Calculated properties

| Compound | Symmetry | System | Method | Remark | Result |
|---|---|---|---|---|---|
| reaction TiCl4(g) + 7/6 Al(CH3)3(g) → TiAl(s) + 1/6 AlCl3(g) + 7/2 CH3Cl(g) | - | - | CCSD(T) with measured sublimation enthalpies and rev-vdW-DF2's formation energy of the solid | - | enthalpy change of the reaction at 298 K 3.94 eV |
| the gas-phase dissociative ionization e⁻ + NiI → Ni⁺ + I + 2 e⁻ | - | - | B2GP-PLYP-D3(BJ)//ωB97X-D3(BJ) | not checked against measurements; includes a large, rough spin-orbit shift | thermochemical onset at 0 K 10.56 eV |
| monoclinic HfO$_2$ | #14 | Ag$_{Hf}$ defect, net spin 0 μB at charge -1 and 1 μB at charge -2 | HISS | - | mass-weighted atomic displacement between the relaxed -1 and -2 charge states 3.49 amu^½ Å; largest single-atom relaxation between charge states -1 and -2 0.27 Å |
| single Ru adatom on W(110) with Cu in a quarter of its top layer | - | - | r2SCAN+rVV10 | the added element's arrangement is assumed | shortest distance to an W atom at the transition state of the lowest-barrier hop 2.26 Å; height above the topmost atom of the clean surface at the saddle point of the lowest-barrier hop 1.70 Å; net Bader charge at the saddle point of the lowest-energy hopping path -0.44 e; adatom spin moment magnitude (Hirshfeld) at the lowest-barrier hopping saddle point 0.57 μ_B |
| N$_2$H$_4$ adsorbed on a β-Si$_3$N$_4$(0001) surface terminated with 6.0 NH$_2$ nm⁻² and 6.0 NH nm⁻² | - | coverage 0.67 per nm², intact | HSE06-D3//r2SCAN+rVV10 | not checked against measurements | adsorption energy E$_{ads}$ (negative = exothermic) -0.41 eV |
| zincblende AlSb | - | In$_{Al}$ defect | DD-RSH-CAM | - | only thermodynamically stable charge state 0.00 e |
| the reaction CHNH* → CH* + NH* on Ru(0001) | - | - | harmonic transition-state theory on rev-vdW-DF2 | this method missed its lab check on barriers | log₁₀ of the forward rate constant k$_f$ (s⁻¹) at 200 °C 4.7; log₁₀ of the forward rate constant k$_f$ (s⁻¹) at 300 °C 6.2; log₁₀ of the forward rate constant k$_f$ (s⁻¹) at 400 °C 7.3; base-10 logarithm of the per-site reverse rate constant in s⁻¹ at 300 °C and unit coverages -2.9 |
| monoclinic ZrO$_2$ | - | N$_{O}$ defect, charge +2, spin 1/2, on the O site with 3 Zr at a mean 2.09 Å, about C1 symmetry, nucleus: O with 3 Zr at 2.06 to 2.13 Å, 2.72 Å from the atom with the most spin | r2SCAN on HSE06 geometries | in a test radical the isotropic part was over 25% off the all-electron value | ¹⁷O Fermi contact term -10.0 MHz; axial component of the ¹⁷O hyperfine tensor, (A∥ − A$_{iso}$)/2 -5.10 MHz |
| an extra Cl atom in amorphous Ti37Al27C36 | - | in one cell, at the most stable site, with nearby atoms Al 2.34, Ti 2.58, Al 2.62, Al 2.69 Å away, without zero-point energy | DFT (r2SCAN) | not checked against measurements; a site's energy may be too low, if the glass itself settled; a most stable site has a host atom moved to another place, and a lower one may have been missed; a learned potential made the glass | dissolution energy per atom from gaseous Cl$_2$ at the most stable site -0.45 eV |
| a single Ru adatom on Mo(110) with Ta in a quarter of its top layer | - | - | DFT-PBEsol | the same calculation in r2SCAN+rVV10 missed its lab check on metal adatoms; the added element's arrangement is assumed | E$_b$ of the adatom relative to the free atom (negative = bound) -7.198 eV |
| amorphous SiO$_2$ surface model (OH coverage = 4.1 nm⁻²) | - | band of the symmetric C-H stretch of CH3 bonded to N (3 modes per cell) at the reacting site before the step O-H* + O-Hf(NEtMe)3* → (O)2Hf(NEtMe)2* + HNEtMe (earlier: Hf(NEtMe)4 binds at O-H and loses NEtMe as HNEtMe), 1.5 nm² cell | rev-vdW-DF2 | such values missed their lab check in r2SCAN+rVV10; one small patch, and a learned potential made the glass | harmonic freq. (intensity-weighted avg.) 2870 cm^-1 |
| dissociative attachment process e + H$_3$PO$_3$ → H⁻ + HOPHO$_2$ in the gas phase | - | parent molecule: phosphonic acid | r2SCAN-D4//ωB97X-D3(BJ) | not checked against measurements | thermochemical onset at 0 K 3.80 eV |